Computed values

At the r2SCAN level, rutile NbO$_2$ shows a ρ$_{calc}$ of 5.873 g/cc, a lattice constant a of 4.943 Å, a cell length c of 2.891 Å and a mean bond length between the Nb site and its 6 nearest neighbours of 2.052 Å. Experimentally, it has a density of 5.9 g/cm³ (rutile type) and a = 4.846, c = 3.031 Å (rutile, high-temperature form).
According to PBEsol, Mg$_4$Zn$_3$Ga (P4/mmm, No. 123) has a volume of 17.6 A^3/atom.
According to LDA, WCu3Al4 (Cmmm) has a theoretical bandgap energy of 0.00 eV.
At the r2SCAN level, Sb$_4$AlNAs$_4$ (I$\bar{4}$, No. 82) (+0.5% uniaxial strain along [110]) shows a cell length c of 7.264 Å, a ρ$_{calc}$ of 5.498 g/cc, an avg. NN distance r$_{NN}$ of 2.349 Å, a d$_{min}$(As–first shell) of 2.453 Å, a longest As bond length in the first coordination shell of 2.685 Å and a mean transverse strain ε$_{trans}$ of -0.133 %.